Simulation summary

Calculations on orthorhombic WFe5Pt6 [Cmmm, orthorhombic] with DFT (r2SCAN) yield an electric field gradient V_zz at W of -2.08 ×10²¹ V/m² and a η of the EFG at W of 0.61.

Calculations on trigonal Ba3NpRe2N8 [P-3m1, trigonal] with DFT (r2SCAN) yield an enthalpy of formation of -1.05 eV/atom.

Calculations on Nb-site Ti (TiNb) in monoclinic LaNbO4 (in the growth that favours it most) with r2SCAN with HSE06 band edges yield a formation energy for E_F in the middle of the band gap of 0.21 eV.

With DFT (r2SCAN), we obtain for B13Co7Fe74Nb6 glass (remark: a learned potential made the glass) a Young's modulus (Y) of 150.158 GPa.

Calculations on Cu2ZnGeTeS3 [Cm] with DFT (r2SCAN) yield a m* (hole polaron) of 0.52 m₀.

With GW (G0W0@r2SCAN), we obtain for orthorhombic ZnInON [Pca21, orthorhombic] a calculated bandgap energy of 1.38 eV.

With DFT (r2SCAN), we obtain for orthorhombic PuNi [Cmcm, orthorhombic] a CIELAB red-green coordinate a* of 0.00.

Calculations on cubic LiCa4B3N6 [Im-3m, cubic] (at 600 K) with DFT (r2SCAN) yield a Γ_4ph as a percentage of Γ_total for heat-carrying phonons of 17 and an off-diagonal contribution to lattice thermal conductivity in percent of 22.

With DFT (r2SCAN), we obtain for orthorhombic Th2O(PO4)2 [Cmce, orthorhombic] (at 300 K) a κ_lat of 3.0 W m⁻¹ K⁻¹, an isotopically pure lattice thermal conductivity of 3.0 W m⁻¹ K⁻¹, a lattice thermal conductivity of a polycrystal with 100 nm grains of 2.2 W m⁻¹ K⁻¹, a lattice thermal diffusivity of 1.7 mm²/s and an anharmonic phonon line width in % of frequency (heat-capacity-weighted average) of 2.5.

Calculations on the 197Au Mössbauer spectrum of Ba2Pd6AuP [C2/m] with DFT (r2SCAN) yield a ΔE_Q(Au) of -5.13 mm/s, an electric field gradient V_zz at Au of -48.0 ×10²¹ V/m² and a η of the EFG at Au of 0.22.

With DFT (r2SCAN), we obtain for tetragonal La5Mg4Ga4 [I4/m, tetragonal] an unsigned quadrupole coupling constant (QCC) of Ga of 16.5 MHz and a highest NQR transition frequency for Ga of 8.70 MHz.

With r2SCAN + SOC, we obtain for negative charge carriers (e⁻) in trigonal SiC [P3m1, trigonal] a thermoelectric power at 600 K and a carrier density of 1e+18 cm⁻³ of -569 uV/K, a thermoelectric power at 600 K and a carrier density of 1e+19 cm⁻³ of -372 uV/K and a thermoelectric power at 600 K and a carrier density of 1e+20 cm⁻³ of -186 uV/K.

With r2SCAN with HSE06's shift, we obtain for Ge17Sb18Te65 glass (remark: a learned potential made the glass; this method failed a lab check: Tauc gap, between like materials) a calculated Tauc-plot optical bandgap of 0.552 eV.

Calculations on orthorhombic Sc2HfFe [Cmcm, orthorhombic] with DFT (r2SCAN) yield a mean spins by Hirshfeld partitioning (Fe) of 1.67 μB.

With r2SCAN+rVV10 and r2SCAN, we obtain for monoclinic Sr4Bi2O [P21/m, monoclinic] a m* (hole polaron) of 0.39 m₀.

Calculations on LaCu2As2O4Se2 [C2/m] with DFT (r2SCAN) yield a visible light transmittance of a 10 nm film of 61 %.

With r2SCAN + SOC, we obtain for BaSr2Sb2 [P-3m1] (remark: The undoped crystal's own electrons and holes change the coefficient by 10 μV/K or more up to 10¹⁸ per cm³ at 900 K, and the second set's often at heavier doping and lower temperature too. Those values hang on the gap, and on giving electrons and holes the same relaxation time. r2SCAN usually makes a gap too narrow. HSE06 gives these bands a gap of 1.58 eV) an undoped conductivity σ divided by scattering time τ at 600 K of 1.4e-05 ×10¹⁸ per Ω m s.

Calculations on Gd on Ca's site in CaGa2S4 [Fddd] (site 8a at 0.12 0.12 0.12, in the growth that favours it most) with r2SCAN with HSE06 band edges yield a formation energy for E_F in the middle of the band gap of 0.15 eV.

With r2SCAN + SOC, we obtain for Fe2CuAl [I4/mmm] a Fe orbital moment for magnetization along the c axis of 0.047 Bohr magnetons, an Al orbital moment for magnetization along the c axis of 0.000 Bohr magnetons, an orbital magnetic moment of iron with spins along the a axis of 0.052 Bohr magnetons and an orbital magnetic moment of aluminum with spins along the a axis of -0.003 Bohr magnetons.

With DFT (r2SCAN), we obtain for Sr2Ir3AuSb4 [P-4m2] an electric field gradient V_zz at Au of 2.13 ×10²¹ V/m² and a η of the EFG at Au of 0.00.

With DFT (r2SCAN), we obtain for the GaN (000-1)/PtTe interface a γ_int of 1.22 J m⁻².

Calculations on Cu-site vanadium in enargite-type Cu3PS4 (site 2a at 0 0.15 0) with DD-RSH-CAM yield a transition level (+/-) above E_v of 2.02 eV and a transition level (+/-) below E_c of 0.56 eV.

With r2SCAN+rVV10, we obtain for triclinic La6RhBr10 [P-1, triclinic] an enthalpy of formation of -1.92 eV/atom.

With hybrid DFT (HSE06), we obtain for Ge-site Ni (NiGe) in zinc-blende Ge0.5Si0.5 (remark: further charges may be stable) an acceptor level (0/-) above E_v of 0.47 eV, an acceptor level (0/-) below E_c of 0.63 eV, a double acceptor level (-/2-) above E_v of 0.89 eV and a double acceptor level (-/2-) below E_c of 0.21 eV.